Simulation summary

When In3Al2GaP3Sb3 (Pmm2, No. 25) is calculated with HSEsol, the calculated bandgap energy is 0.57 eV.
We ran HISS+SOC on PbSr4Se5 (I4/m, No. 87) and found that its calculated bandgap energy is 2.38 eV.
When Ir2CoAl4 (R-3m) is calculated with HISS+SOC, the calculated bandgap energy is 0.00 eV.
We ran HSE on Zn12Ru3Fe (Amm2, No. 38) and found that its calculated bandgap energy is 0.00 eV.